Crystal, Space group, Case, Functional, Heat of formation [eV atom⁻¹], measured
SbTe2, P21/c, -, r²SCAN+rVV10, -0.1, -
Y3SnN4, Pm-3m, -, r2SCAN meta-GGA, -1.3, -
orthorhombic zinc tantalate, -, -, r²SCANh, -2.8, -
SmInN2, R-3m, -, r²SCAN+rVV10, -0.9, -
MgSn2F6, Pmn2_1, -, r²SCAN+rVV10, -2.9, -
Zn4In5RhV2O18, C2/m, -, HSE06 hybrid DFT, -1.7, -
Cu2Hg3Ga2S2Cl6, P-1, -, HSEsol, -0.8, -
SrAl2C2, P-3m1, -, r2SCAN meta-GGA, -0.2, -
Cs2Ge11, Ama2, no spin, r2SCAN meta-GGA, -0.1, -
ZnPd3O7, R-3, -, PBE0, -0.5, -
Ba4SrFeW2O12, P2/m, -, r²SCAN+U, -2.8, -
Pb3W2O9, R-3m, -, r²SCANh, -1.9, -
NdClF2, R-3m, -, rev-vdW-DF2, -3.7, -
K2NiZn6, P321, -, r2SCAN meta-GGA, -0.1, -
half-Heusler ScNiBi, -, -, r2SCAN meta-GGA, -0.7, -
Sr6Cu2O9, P4/mnc, -, r²SCAN+U, -2.4, -
Ti2CH2, P-3m1, -, optB86b-vdW, -0.8, -
Co5GaB2, I4/mcm, -, r2SCAN meta-GGA, -0.1, -
NiIrO4, Cmmm, -, r2SCAN meta-GGA, -1.0, -
RhSeBr, R3m, -, vdW-DF-cx, -0.4, -
silicon monoarsenide, R3m, -, r²SCAN+D4, -0.1, -
Gd2NpO6, Immm, -, r²SCAN+U, -3.5, -
beta-gallium monosulfide, P6_3/mmc, -, r²SCAN+D4, -0.8, formation enthalpy -209.3 kJ/mol (298 K)
L12 ScGa3, Pm-3m, -, r2SCAN meta-GGA, -0.5, -